Calculated properties

Within DFT-r2SCAN, tetragonal ordered Mg3In0.75Ga0.25 [P4/mmm] is found to have a spectral position of the reflectivity minimum of 520 nm and a reflectance at the local minimum of the reflection spectrum of 79 %.